Simulation summary

Task: estimate the r2SCAN result for Si on Hf's site next to Sr on Hf's site in HfZrO4 (Pc) (polar orthorhombic phase, Hf and Zr in alternate (001) planes, charge -2, C1 symmetry, local vibrational mode: the 3rd highest of 3, mainly a stretch of O-Si) (remark: may lie within the host's longitudinal optical band).
Answer: share of the mode's kinetic energy (on an O 1.67 Å from the defect's Si) 0.54, share of the mode's kinetic energy (on the defect's Si) 0.24, share of the mode's kinetic energy (on an O 1.66 Å from the defect's Si) 0.06 and share of the mode's kinetic energy (on an O 1.71 Å from the defect's Si) 0.03

Q: What does r2SCAN give for B at the Ga position adjacent to O at the As position in zincblende GaAs (No. 216) (charge -1, Cs symmetry, local vibrational mode: the highest of 4, mainly a stretch of O-B)?
A: The share of the mode's kinetic energy (on the defect's B) is 0.60, the share of the mode's kinetic energy (on the defect's O) is 0.40 and the angle of the motion from a ⟨111⟩ direction (for the defect's B) is 5 degrees.

Q: What does r2SCAN give for Sc at the Ga position adjacent to interstitial Be in wurtzite GaN (charge +2, Cs symmetry, local vibrational mode: the 7th highest of 7, in a phonon gap)?
A: The share of the mode's kinetic energy (on an N 1.68 Å from the defect's Be) is 0.29, the share of the mode's kinetic energy (on an N 1.67 Å from the defect's Be) is 0.27, the share of the mode's kinetic energy (on the defect's Be) is 0.16, the share of the mode's kinetic energy (on an N 1.63 Å from the defect's Be) is 0.09, the share of the mode's kinetic energy (on a Ga 2.29 Å from the defect's Be) is 0.06 and the share of the mode's kinetic energy (on a Ga 2.28 Å from the defect's Be) is 0.05.

Q: What does r2SCAN give for B on Al's site next to Zr on Al's site in wurtzite AlN (P63mc) (charge +1, C1 symmetry, local vibrational mode: the 3rd highest of 3 found about its light atoms, mostly of atoms other than the defect's B, in a phonon gap) (remark: the structure may be metastable in r2SCAN; the defect has a further local mode, which wasn't calculated)?
A: The share of the mode's kinetic energy (on an N 1.67 Å from the defect's B, the higher in share of 2 such) is 0.16, the share of the mode's kinetic energy (on an N 1.71 Å from the defect's B) is 0.09, the share of the mode's kinetic energy (on an N 1.64 Å from the defect's B) is 0.08 and the share of the mode's kinetic energy (on an N 1.67 Å from the defect's B, the lower in share of 2 such) is 0.07.

Task: estimate the r2SCAN result for P at the Si position adjacent to interstitial N in 4H-SiC (4H polytype, charge +1, C1 symmetry, local vibrational mode: the 4th highest of 4, in a phonon gap).
Answer: share of the mode's kinetic energy (on the defect's N) 0.15, share of the mode's kinetic energy (on a C 1.36 Å from the defect's N) 0.13, share of the mode's kinetic energy (on a C 1.82 Å from the defect's P) 0.11, share of the mode's kinetic energy (on a nearby C) 0.09, share of the mode's kinetic energy (on a Si 1.70 Å from the defect's N) 0.09 and share of the mode's kinetic energy (on a Si 1.72 Å from the defect's N) 0.08

Q: What does r2SCAN give for P on the In site adjacent to Se at the P position in ZB InP (charge +1, C3v symmetry, local vibrational mode: the 2nd highest of 5) (remark: may lie within the host's longitudinal optical band)?
A: The share of the mode's kinetic energy (on the defect's P) is 0.23, the share of the mode's kinetic energy (on a P 2.27 Å from the defect's P, the highest in share of 3 such) is 0.21, the share of the mode's kinetic energy (on a P 2.27 Å from the defect's P, the 2nd highest in share of 3 such) is 0.19, the share of the mode's kinetic energy (on a P 2.27 Å from the defect's P, the 3rd highest in share of 3 such) is 0.18 and the angle of the motion from a ⟨111⟩ direction (for the defect's P) is 3 degrees.

Task: estimate the r2SCAN result for Si at the Ga position adjacent to Si at the Ga position in zincblende GaP (charge +1, C2v symmetry, local vibrational mode: the 3rd highest of 6, shared by the defect's Si and Si).
Answer: share of the mode's kinetic energy (on a P 2.28 Å from the defect's Si, the 3rd highest in share of 4 such) 0.05, share of the mode's kinetic energy (on a P 2.29 Å from the defect's Si, the lower in share of 2 such) 0.05, share of the mode's kinetic energy (on a P 2.28 Å from the defect's Si, the 4th highest in share of 4 such) 0.04 and angle of the motion from a ⟨100⟩ direction (for one of the defect's two Si) 8 degrees

Task: estimate the r2SCAN result for Ag at the Cd position adjacent to Na at the Cd position in zincblende CdTe (charge 0, Cs symmetry, local vibrational mode: the 2nd highest of 4 found about its light atoms, mostly of atoms other than the defect's Na) (remark: may lie within the host's longitudinal optical band).
Answer: share of the mode's kinetic energy (on a Te 3.11 Å from the defect's Na) 0.46, share of the mode's kinetic energy (on a nearby Te) 0.45 and share of the mode's kinetic energy (on the defect's Na) 0.03